{"compound": "Sc₃Rh₄Ga", "space_group": "R3̄m", "system": "neutral Vac_Sc (8-fold site), calculated in a cell of 32 atoms", "method": "HSE03", "N(E) within ~0.4 eV of E_F [states/eV per atom]": 0.261}